First-principles data

the calcium nickel hydride Ca$_2$NiH$_4$ in C2/c was studied in r2SCAN meta-GGA, where its calculated least direct gap equals 1.45 eV.
Within r²SCAN+rVV10, C24H20Cd2Cl2N12O2 in P-1 is found to have an electrons per atom (filled shells, Cd 4d) of 10, a band centre from the valence band top (filled shells, Cd 4d) of -6.81 eV, an electrons per atom (filled shells, C 2p) of 2.7, a band centre from the valence band top (filled shells, C 2p) of -5.40 eV, an electrons per atom (filled shells, O 2p) of 5.0 and a band centre from the valence band top (filled shells, O 2p) of -3.58 eV.